Calculated properties

Formula & Symmetry & System & Theory & Remark & Total spin moment per cell [μB] & Maximum local spin moment [μB] \\
\hline
Al5 In1 N6 & P3m1 & Ge on the In site (Ge$_{In}$), sublattice concentration 1/4 & PBEsol & doubtful & 0.100 & 0.006 \\
CdCl2-type NiCl2 & R-3m & Se substituting for Cl, under -4.5% of biaxial strain in the (0001) plane, 7.14% Se & PBE & - & 13 & 1.442 \\